When the pre-reaction complex of the gas-phase ligand exchange InH2Cl + BH3 → InH3 + BH2Cl (singlet) is calculated with ωB97X-D3(BJ), the r_B–Cl (bond formed during the reaction) is 3.88 angstrom and the Mayer bond order (MBO) of the B–Cl bond created during the reaction is 0.00. When the product complex of the gas-phase ligand exchange WH3Cl3 + BH3 → WH4Cl2 + BH2Cl (singlet) is calculated with ωB97X-D3(BJ), the r_B–Cl (bond formed during the reaction) is 1.84 angstrom and the Mayer bond order (MBO) of the B–Cl bond created during the reaction is 1.02.